First-principles data

crystal & symmetry & method & result & lab value \\
\hline
PtIr$_2$Rh$_3$ & P4/mmm & DFT (r2SCAN) & lightness (L*) 91; a* value -1; CIELAB b* (+ yellow, − blue) 2; chroma in the CIE L*a*b* colour space 3 & - \\
Al2SiO4F2 & Pnma & r2SCAN shifted to the HSE06 gap & index of refraction for a-polarized light (589 nm) 1.58; RI at 589 nm (along b) 1.59; index of refraction along c at a wavelength of 589 nm 1.58 & refractive index = 1.61 (topaz, mean of principal indices), refractive index = 1.62 (topaz, single crystal, at 589 nm) \\
C$_8$H$_{12}$NO$_5$PS$_2$ & P2$_1$/m & r2SCAN+rVV10 & nearest-neighbour bond length d(H–N) 1.02 angstrom; nearest-neighbour bond length d(C–H) 1.08 angstrom; shortest C–C bond length 1.39 angstrom; nearest-neighbour bond length d(C–O) 1.40 angstrom; nearest-neighbour bond length d(O–S) 1.44 angstrom; nearest-neighbour bond length d(P–O) 1.57 angstrom & - \\
Nb$_4$H$_3$S$_8$ & P$\bar{6}$m2 & r2SCAN+rVV10 & net magnetic moment μ 0.00 μB per atom & - \\